## AsNO (Cc)
GW (G₀W₀@r2SCAN) results
calculated band gap: 4.82 eV

## PdSrF6 (Fm-3m), ε_biax = +3% in the (001) plane
r2SCAN meta-GGA results
static dielectric constant: 5.1

## Pt4CrHf (Pmmm)
PBEsol+DMFT results
remark: not the ground state
calculated band gap: 0.00 eV

## Zn2CdMgBa2Se6 (C2/m), ε_biax = +0.8% in the (010) plane
DD-RSH-CAM results
calculated band gap: 3.30 eV

## CsRbNa2S2 (P4mm)
PET-OMAD-S+D3(BJ) (machine-learned potential) results
elastic constant C44: 10.51 GPa
Poisson's ratio (Hill average): 0.295
longitudinal speed of sound in a polycrystal: 3.578 km/s
transverse speed of sound in a polycrystal: 1.928 km/s
elastic Debye temperature: 214.7 K

## Zn4ScMg (Pmmm)
PET-OMat-S (machine-learned potential) results
bulk modulus: 65 GPa

## Ga6N2P2SbAs (P1), fixed Al6N2P2SbAs cell
HSE06 hybrid DFT results
density of states within about 0.4 eV of the Fermi level: 0.024 states/eV per atom

## AlSbO4 (P2_1)
HSE06 hybrid DFT results
formation energy: -1.93 eV per atom

## Fe2CrI6 (C2/m)
BEEF-vdW results
magnetic moment: 1.26 μB per atom

## VTiCN (R3m), at 7.5 GPa
GFN1-xTB (tight binding) results
lowest optical phonon at the zone centre (negative if imaginary): 194.2 cm⁻¹

## InPt2Zn (Cmcm)
GGA-PBEsol results
remark: without LO-TO splitting
highest zone-center phonon: 199 cm⁻¹

## Sn3Si5 (R3m), at a pressure of 8 GPa
GGA-PBEsol results
lowest optical phonon at the zone centre (negative if imaginary): 35.14 cm⁻¹